Calculated properties

compound	symmetry	method	formation energy per atom [eV/atom]
barium europium titanium oxide (BaEuTi2O6)	P4/mmm, tetragonal	MACE-MPA-0 (machine-learned potential)	-3.26
indium gallium aluminum arsenide (In2Ga2AlAs5)	R3m, rhombohedral	PBEsol	-0.27
HfTiC	Cmmm	PBEsol	-0.69
Sr2HgBi2	Ibam	PBEsol	-0.70